{"compound": "Cd5OTe4", "space_group": "#119", "system": "-2.4% uniaxial deformation along [001]", "method": "SevenNet-0+D3(BJ) (machine-learned potential)", "remark": "doubtful: it relaxed to a cell whose proportions differ from the given one's by over 8%", "volume [Å³/atom]": 30}
{"compound": "FeCoAl", "space_group": "#107", "method": "HSE", "remark": "doubtful: it includes the strain energy of another functional's geometry", "formation energy [eV/atom]": -0.3}
{"compound": "NaBrF2", "space_group": "#166", "system": "(0001) biaxial strain, ε = -1.2%", "method": "DFT-LDA", "calculated band gap [eV]": 1.3}
{"compound": "Cs2US4", "space_group": "#139", "method": "GGA-PBEsol", "mean electron effective mass [m_e]": 0.87}
{"compound": "NiAgIn4", "space_group": "#123", "method": "SevenNet-l3i5 (machine-learned potential)", "bulk modulus [GPa]": 56}
{"compound": "Mo2SSe3", "space_group": "#6", "system": "at the lattice parameters of Hf2SSe3", "method": "rev-vdW-DF2", "density of states within about 0.2 eV of the Fermi level [states/eV per atom]": 0.545}
{"compound": "Cs2Li2RhO4", "space_group": "#71", "method": "GGA-PBEsol", "density of states within about 0.2 eV of the Fermi level [states/eV per atom]": 0.405, "spin polarisation near the Fermi level [%]": -88.65, "largest spin moment on one atom [μB]": 0.534}
{"compound": "Cr3GaC2", "space_group": "#194", "method": "HISS", "calculated band gap [eV]": 0.0}
{"compound": "Ni4SnSb", "space_group": "P4mm", "method": "DFT-LDA", "formation energy [eV/atom]": -0.2}
{"compound": "Sc2GeTe4", "space_group": "#119", "method": "GGA-PBEsol", "volume [Å³/atom]": 28}
{"compound": "tetragonal YNbO4", "space_group": "#88", "system": "(001) biaxial strain, ε = +1%", "method": "GGA-PBEsol", "onset of strong absorption (10 per μm) [eV]": 4.224, "reflectance at 589 nm [%]": 16.86, "refractive index at 589 nm": 2.394, "extinction coefficient at 589 nm": 0.000, "refractive index at 193 nm": 2.569, "extinction coefficient at 193 nm": 0.985}
{"compound": "Ag2InGaO4", "space_group": "#164", "method": "DFT-LDA", "hole mass (harmonic mean over directions) [m_e]": 1.262}